Calculated properties

DFT (LDA) gives HfZrPtS6 (P3m1) ((0001) in-plane biaxial strain of +0.75%) an energy relative to the unstrained cell of 1.350 meV/atom and a mean in-plane stress, positive in tension of 1.458 GPa.
DFT-HSE06 gives Ge5C (P2_1) ([010] axis strained uniaxially by +4.5%) (remark: doubtful) an energy relative to the unstrained cell of 6.734 meV/atom.
EAM (force field) predicts that TiPtCu4 (F-43m) (shear strain of +4.5% between the [110] and [001] directions) has an energy relative to the unstrained cell of 6.127 meV/atom and a shear stress of 3.389 GPa.
PET-OMat-S (machine-learned potential) predicts that VPd3 (Pm-3m) (ε = +2.25% along [111], all other strain components zero) (remark: not the ground state) has an energy relative to the unstrained cell of 7.086 meV/atom and a uniaxial stress, positive in tension of 6.560 GPa.
DFT-PBEsol predicts that Ca6S5Se (C2/m) (ε = -3% along [100], all other strain components zero) has an energy relative to the unstrained cell of 7.522 meV/atom and a uniaxial stress, positive in tension of -3.616 GPa.
DFT-PBEsol predicts that LiScAlBiO6 (R3) ([1-100] axis strained uniaxially by -1.5%) has an energy relative to the unstrained cell of 1.428 meV/atom and a uniaxial stress, positive in tension of -2.798 GPa.
MACE-MPA-0+D3(BJ) (machine-learned potential) gives In2TeS4 (C2/m) ((001) in-plane biaxial strain of -0.75%) an energy relative to the unstrained cell of 0.524 meV/atom and a mean in-plane stress, positive in tension of -0.435 GPa.
PET-OMAD-S (machine-learned potential) predicts that Cs2AgRhCl6 (P-3m1) ((10-10) in-plane biaxial strain of +1%) has an energy relative to the unstrained cell of 0.357 meV/atom and a mean in-plane stress, positive in tension of 0.201 GPa.